Computed values

Formula, Space group, Case, Functional, Remark, Result
monoclinic FeRuP4, "P2/m, No. 10", -, r²SCAN+rVV10, -, formation energy per atom -0.6 eV/atom
tetragonal Ga3PtBa, "I4mm, No. 107", "(100)-oriented surface, 6.7 Å film", PBEsol, -, electronic DOS in a window of about ±0.2 eV centered on the Fermi energy 0.656 states/eV per atom
cubic Y3MgN, "Pm-3m, No. 221", "neutral Y self-interstitial (Y_i), 40-atom cell, from the pure elements", HSE06, doubtful: it includes the strain energy of another functional's geometry, energy of formation 4.7 eV
LaCoGa6, P4/mmm, -, N12, -, electronic DOS in a window of about ±0.4 eV centered on the Fermi energy 0.426 states/eV per atom
stannite SnCdCu2Se4, -, "substitutional Nb on the Cu site (NbCu), 1 in 8", r2SCAN, -, a 5.886 Å; unit-cell edge length c 11.71 Å; mean dopant-site bond length (CN = 4) 2.505 Å; relative change in mean atomic volume 3.258 %
C15 Co2Ti, -, "substitutional Ba on the Ti site (BaTi), 1 in 8", PBEsol, -, electronic DOS in a window of about ±0.4 eV centered on the Fermi energy 1.353 states/eV per atom
RhNi3, I4/mmm, "(100) surface, 3.5 Å film", PBEsol, -, E_vac − EF 5.1 eV
hexagonal Al3PdIr2Zr3, "P-62m, No. 189", -, r2SCAN, -, electronic DOS in a window of about ±0.4 eV centered on the Fermi energy 0.403 states/eV per atom
L12 Fe3Ge, -, "substitutional Sb on the Ge site (SbGe), 1 in 8", PBEsol, doubtful, total magnetic moment per cell 49.22 μ_B
orthorhombic GaBiO3, "Pmc21, No. 26", "(010)-oriented surface, 17.6 Å film", LDA, -, electron affinity 4.4 eV
cubic Bi3Sn4In4Sb, "P-43m, No. 215", -, HSEsol, doubtful, electronic DOS in a window of about ±0.4 eV centered on the Fermi energy 0.226 states/eV per atom
triclinic Au2N4TeSe, "P1, No. 1", -, r²SCAN+D3(BJ), -, formation energy per atom 0.0 eV/atom
chalcopyrite CuBSe2, I-42d, "Zn substituting for Cu, 1 in 10", HSE06, -, theoretical maximum gap around the Fermi energy 2.320 eV; theoretical gap between the highest occupied and lowest unoccupied levels 0.000 eV
monoclinic SnAgSiSe4, "C2, No. 5", -, HSE12, -, electronic DOS in a window of about ±0.4 eV centered on the Fermi energy 0.348 states/eV per atom
tetragonal ZnMgSr2, "P4/mmm, No. 123", "(110)-oriented surface, 8.2 Å film", r2SCAN, -, E_vac − EF 2.7 eV
tetragonal Ag2CaSr, "P4/mmm, No. 123", -, PET-MAD-S 1.6 (machine-learned potential), -, C44 16.86 GPa; Poisson's ratio from the Hill-averaged bulk and shear moduli 0.320; longitudinal sound velocity vl (polycrystalline) 3.356 km s⁻¹; vt (polycrystal) 1.728 km s⁻¹; Debye temperature (elastic) 191.8 K
rhombohedral NbHf2Al4C6, "R-3m, No. 166", "substitutional In on the Al site (InAl) (4-fold site), 1 in 16", r²SCAN+SOC, -, electronic DOS in a window of about ±0.4 eV centered on the Fermi energy 0.173 states/eV per atom
Mg2Sc2Au2AgZn, P-4m2, "neutral Au-on-Zn antisite, 32-atom cell", r2SCAN, -, electronic DOS in a window of about ±0.4 eV centered on the Fermi energy 0.500 states/eV per atom
rhombohedral VNb2Hf2C5, "R3m, No. 160", "substitutional W on the vanadium site (W_V), 1 in 4", LDA, doubtful: it includes the strain energy of another functional's geometry, substitution energy 0.6 eV
La2Rh2Au, Cmmm, -, AM05, -, electronic DOS in a window of about ±0.4 eV centered on the Fermi energy 0.628 states/eV per atom
monoclinic NbOCl2Br, "C2, No. 5", -, HSE06+D3(BJ), -, theoretical maximum gap around the Fermi energy 3.472 eV; theoretical gap between the highest occupied and lowest unoccupied levels 3.472 eV
triclinic NbCuO3, "P-1, No. 2", "(010)-oriented surface, 9.0 Å film", PBEsol, -, ionization potential 5.5 eV
monoclinic Pb2CaSrTe4, "P2/m, No. 10", "neutral Pb self-interstitial (Pb_i), 32-atom cell", PBEsol, -, theoretical maximum gap around the Fermi energy 0.574 eV; theoretical gap between the highest occupied and lowest unoccupied levels 0.574 eV
rhombohedral Sc4S, "R-3m, No. 166", "(10-11)-oriented surface, 5.8 Å film", r2SCAN, "doubtful: the cells may differ in a second way, such as a distortion that only some of them made, so their differences needn't come from the stated change", electronic DOS in a window of about ±0.2 eV centered on the Fermi energy 1.284 states/eV per atom
triclinic Cd3ZnAs4O14, "P1, No. 1", -, PBEsol, -, average electron effective mass 0.27 m₀
tetragonal Ag2ScO4, "I41/a, No. 88", -, r2SCAN, -, volume per atom 12 Å3/atom
CaPdIn, P31m, "Li substituting for Pd (next to 3 Ca and 6 In), 1 in 9", optB88-vdW, -, electronic DOS in a window of about ±0.4 eV centered on the Fermi energy 0.505 states/eV per atom
WPt2, Immm, -, LDA, doubtful: it includes the strain energy of another functional's geometry, formation energy per atom -0.4 eV/atom
cubic NiRh3, "Pm-3m, No. 221", "(111)-oriented surface, 6.4 Å film", HSE06, -, theoretical bandgap energy 0.0 eV
tetragonal Al4NiSc2Ge2, "I4/mmm, No. 139", "(101)-oriented surface, 7.8 Å film", LDA, -, E_vac − EF 4.1 eV
TaC, P63/mmc, "neutral C vacancy, 36-atom cell, Ta-rich", r2SCAN, -, energy of formation 1.6 eV
tetragonal Al4ScY3, "P4/mmm, No. 123", "(110)-oriented surface, 4.9 Å film", HSEsol, doubtful: it includes the strain energy of another functional's geometry, surface energy γ 1.3 J/m2